First-principles data

monoclinic (P21/c) ZrO2, clamped to the polar phase's (011) plane at -2% biaxial strain, in its own lowest orientation by r2SCAN (remark: not checked against measurements) → relative energy with respect to the ferroelectric Pca2_1 film -48.4 meV per formula unit
orthorhombic Pbcn Hf0.5Zr0.5O2, epitaxially strained to the (101) plane of the polar phase at +3% biaxial strain, in its own lowest-energy orientation, single Hf16Zr16O64 SQS by LDA (remark: not checked against measurements) → relative energy with respect to the ferroelectric Pca2_1 film 78.3 meV per formula unit
monoclinic P21/c ZrO2 doped with 12.5% Ti on the cation sites, epitaxially strained to the (111) plane of the polar phase at 0% biaxial strain, in its own lowest-energy orientation, single Zr28Ti4O64 SQS by r2SCAN (remark: not checked against measurements; the monoclinic phase is strongly distorted) → relative energy with respect to the ferroelectric Pca2_1 film 4.1 meV per formula unit
tetragonal (P42/nmc) HfO2 with Y on 6.25% of the cation sites and compensating vacancies on 1.56% of the O sites, clamped to the polar phase's (001) plane at +2% biaxial strain, in its own lowest orientation, one quasi-random Hf30Y2O63 cell by LDA (remark: the same calculation in r2SCAN+rVV10 missed its lab check; the tetragonal cell is distorted, and is tetragonal only on average) → relative energy with respect to the ferroelectric Pca2_1 film 24.7 meV per formula unit
strontium-doped HfO2, antipolar orthorhombic phase (Pbca), 3.12% of cation sites doped, 1.56% of oxygen sites vacant as compensation, epitaxially strained to the (001) plane of the polar phase at +2% biaxial strain, in its own lowest-energy orientation, single Hf31SrO63 SQS by r2SCAN (remark: not checked against measurements) → relative energy with respect to the ferroelectric Pca2_1 film -27.6 meV per formula unit
polar orthorhombic (Pca21) HfO2 with La on 6.25% of the cation sites and Nb on 6.25% of the cation sites, clamped to the polar phase's (001) plane at +2% biaxial strain, in its own lowest orientation, one quasi-random Hf28La2Nb2O64 cell by LDA (remark: not checked against measurements) → relative energy with respect to the ferroelectric Pca2_1 film -10.1 meV per formula unit
antipolar orthorhombic (Pbca) Hf0.5Zr0.5O2 with uncompensated vacancies on 3.12% of the O sites, clamped to the polar phase's (111) plane at +2% biaxial strain, in its own lowest orientation, one quasi-random Hf16Zr16O62 cell by LDA (remark: not checked against measurements) → relative energy with respect to the ferroelectric Pca2_1 film -11.2 meV per formula unit
neodymium-doped ZrO2, monoclinic P21/c polymorph, 6.25% cation-site substitution, 1.56% of O sites vacant as compensation, epitaxially strained to the (001) plane of the polar phase at -2% biaxial strain, in its own lowest-energy orientation, single Zr30Nd2O63 SQS by LDA (remark: not checked against measurements) → relative energy with respect to the ferroelectric Pca2_1 film -5.5 meV per formula unit
lanthanum-doped ZrO2, antipolar orthorhombic phase (Pbca), 12.5% of cation sites doped, 3.12% of oxygen sites vacant as compensation, epitaxially strained to the (001) plane of the polar phase at 0% biaxial strain, in its own lowest-energy orientation, single Zr28La4O62 SQS by PBEsol (remark: not checked against measurements; the polar phase is strongly distorted) → relative energy with respect to the ferroelectric Pca2_1 film 3.6 meV per formula unit
antipolar orthorhombic (Pbca) ZrO2 with La on 6.25% of the cation sites and Nb on 6.25% of the cation sites, clamped to the polar phase's (001) plane at +2% biaxial strain, in its own lowest orientation, one quasi-random Zr28La2Nb2O64 cell by r2SCAN+rVV10 (remark: not checked against measurements) → relative energy with respect to the ferroelectric Pca2_1 film -12.0 meV per formula unit
tetragonal (P42/nmc) ZrO2 with Er on 6.25% of the cation sites and compensating vacancies on 1.56% of the O sites, clamped to the polar phase's (111) plane at 0% biaxial strain, in its own lowest orientation, one quasi-random Zr30Er2O63 cell by HSE06 on r2SCAN+rVV10 geometries (remark: the same calculation in r2SCAN+rVV10 missed its lab check) → relative energy with respect to the ferroelectric Pca2_1 film 7.0 meV per formula unit
yttrium-doped ZrO2, monoclinic P21/c polymorph, 12.5% cation-site substitution, 3.12% of O sites vacant as compensation, epitaxially strained to the (001) plane of the polar phase at +2% biaxial strain, in its own lowest-energy orientation, single Zr28Y4O62 SQS by r2SCAN (remark: not checked against measurements; a more distorted form of the stress-free polar phase is lower) → relative energy with respect to the ferroelectric Pca2_1 film -72.6 meV per formula unit
scandium-doped Hf0.5Zr0.5O2, antipolar orthorhombic phase (Pbca), 12.5% of cation sites doped, 3.12% of oxygen sites vacant as compensation, epitaxially strained to the (001) plane of the polar phase at 0% biaxial strain, in its own lowest-energy orientation, single Hf14Zr14Sc4O62 SQS by LDA (remark: not checked against measurements) → relative energy with respect to the ferroelectric Pca2_1 film -4.5 meV per formula unit
polar o-HfO2 with 6.25% of the cations replaced by Er and 1.56% of the O sites left vacant as compensation, epitaxially strained to the (111) plane of the polar phase at 0% biaxial strain, in its own lowest-energy orientation, single Hf30Er2O63 SQS by r2SCAN (remark: not checked against measurements) → relative energy with respect to the ferroelectric Pca2_1 film 0.0 meV per formula unit
tetragonal (P42/nmc) HfO2 with Gd on 6.25% of the cation sites and compensating vacancies on 1.56% of the O sites, clamped to the polar phase's (111) plane at +3% biaxial strain, in its own lowest orientation, one quasi-random Hf30Gd2O63 cell by r2SCAN+rVV10 (remark: this method missed its lab check; the tetragonal cell is distorted, and is tetragonal only on average) → relative energy with respect to the ferroelectric Pca2_1 film -7.2 meV per formula unit
ZrO2 in the tetragonal P42/nmc structure with La replacing 6.25% of the cations, charge-balanced by vacancies on 1.56% of the O sites, epitaxially strained to the (111) plane of the polar phase at -3% biaxial strain, in its own lowest-energy orientation, single Zr30La2O63 SQS by r2SCAN (remark: the same calculation in r2SCAN+rVV10 missed its lab check; the tetragonal cell is distorted, and is tetragonal only on average) → relative energy with respect to the ferroelectric Pca2_1 film -63.1 meV per formula unit